Computed values

ZrZn$_{2}$Al [P4/mmm], (221)-oriented surface
functional: DFT-r2SCAN
γ$_{surf}$: 1.85 J/m2

Sr$_{4}$SiTeSe [Cc], (010)-oriented surface
functional: the study of adsorption in HSE06 (starting from r2SCAN+rVV10's structures)
HSE06-calculated hydrogen adsorption energy ΔE_H: -0.39 eV

HfTa$_{3}$Sn$_{2}$C$_{3}$ [P3m1]
functional: a learned potential, on slabs that it relaxed and DFT didn't
Wulff-averaged surface energy from slabs optimized by a machine learning interatomic potential without DFT relaxation: 0.94 J/m2
surface area share of the dominant form in the equilibrium morphology (slabs relaxed by ML potential, not DFT): 63 %
equilibrium morphology flatness from MLFF-optimised slabs without DFT re-optimisation: 3.66
elongation of the Wulff construction from slabs optimized with a machine learning interatomic potential but not with DFT: 1
Wulff shape sphericity (MLIP-relaxed slabs, no DFT relaxation): 0.67

LiRuRhSn [F-43m], (210)-oriented surface
functional: r2SCAN+rVV10
γ$_{surf}$: 2.00 J/m2

Fe$_{2}$Cr$_{3}$O$_{12}$ [P2$_{1}$/c]
functional: r2SCAN+U+rVV10
average volume per atom: 13.8 Å3/atom

TlTm3V4O16 [P-4m2]
functional: DFT-HSE06
remark: 4f levels left out
theoretical bandgap: 3.68 eV

Be2Sn2AsP3 [C2]
functional: DFT-r2SCAN
heat of formation: -0.28 eV per atom

Pa5N7Te3 [P4/nmm]
functional: DFT-r2SCAN
average volume per atom: 18.8 Å3/atom

Cs$_{2}$Zn$_{3}$Se$_{4}$ [Ibam], (112)-oriented surface
functional: r2SCAN+rVV10
γ$_{surf}$: 0.43 J/m2

Nb$_{3}$Ru [Fm-3m]
functional: DFT-r2SCAN
heat of formation: -0.23 eV per atom

AgInGeSe2S2 [C2]
functional: DFT-HSE06
theoretical smallest valence-to-conduction band separation at the same k-point: 2.37 eV

NbNi6Si [Pm-3m]
functional: DFT-r2SCAN
B$_{0}$: 232 GPa

PdAlGeIrTe$_{2}$ [P2$_{1}$/c]
functional: r2SCAN+rVV10
heat of formation: -0.47 eV per atom

NbIrTi₆Sr₁₆O₃₂ [P-1, #2]
functional: r2SCANh
theoretical band gap in the presence of spin-orbit coupling: 1.61 eV
decomposition energy (negative if stable): -3 meV per atom

Cu$_{2}$CdO$_{4}$ [Fddd]
functional: DFT-r2SCAN
B$_{0}$: 72 GPa

Nb$_{2}$PSe$_{2}$ [R-3m]
functional: DFT-r2SCAN
average volume per atom: 20.4 Å3/atom

CaFe$_{2}$B$_{4}$ [Immm]
functional: DFT-r2SCAN
remark: the magnetic order is undecided
largest atom-resolved magnetic moment: 2.37 μB
J$_{s}$: 0.75 T
magnitude of the spin polarization at the Fermi level: 33 %
E(lowest non-FM order) − E(FM): 0.0 meV per magnetic atom

CsBa$_{2}$W$_{2}$ReO$_{12}$ [P2/c]
functional: DFT-r2SCAN
average volume per atom: 18.1 Å3/atom

Ti9Ta3Pd2Au14C8 [P-3m1]
functional: DFT-r2SCAN
rigidity modulus: 70 GPa
Young's modulus E: 185 GPa

Ti$_{2}$O$_{3}$F$_{2}$ [Cmmm]
functional: DFT-r2SCAN
B$_{0}$: 177 GPa

MoSiN3H [R3m], (0001) surface
functional: r2SCAN+D4
remark: may be polar
γ$_{surf}$: 0.42 J/m2

Lu$_{2}$MgPtO$_{6}$ [P2$_{1}$/c], (112)-oriented surface
functional: DFT-r2SCAN
valence band maximum below the vacuum level: 5.82 eV

BaLaPd$_{4}$Ge$_{2}$Si$_{2}$ [P4/mmm], (001)-oriented surface
functional: DFT-r2SCAN
γ$_{surf}$: 0.81 J/m2

Ga4O5 [P-1], no spin
functional: DFT-r2SCAN
mass density: 5.88 g/cm^3
atomisation energy per atom: 4.66 eV per atom

Ge$_{4}$Te$_{5}$ [P-3m1], (01-13)-oriented surface
functional: r2SCAN+rVV10
work function Φ: 4.56 eV

Lu$_{6}$Y$_{6}$Ni$_{2}$CuGa$_{3}$Ge$_{6}$ [P2$_{1}$/m]
functional: DFT-r2SCAN
heat of formation: -0.75 eV per atom

Nd2ThPt2 [C2/m]
functional: DFT-r2SCAN
heat of formation: -1.03 eV per atom

Sr2TiSnN4 [I-4]
functional: DFT-r2SCAN
net magnetization: 0.00 μB/atom

Pb3Ti2SnO12 [P-1]
functional: DFT-HSE06
theoretical bandgap: 2.54 eV

NdAgCl$_{4}$ [P4/nbm], (111)-oriented surface
functional: r2SCAN+rVV10
remark: 4f levels left out
valence band maximum below the vacuum level: 6.89 eV

CdBeTe$_{2}$ [Pna2$_{1}$]
functional: r2SCAN+rVV10
mass density: 5.63 g/cm^3
decomposition energy (negative if stable): 18 meV per atom
atomisation energy per atom: 3.03 eV per atom

Ca2WTeO8 [P2/c]
functional: DFT-r2SCAN
rigidity modulus: 39 GPa
Young's modulus E: 102 GPa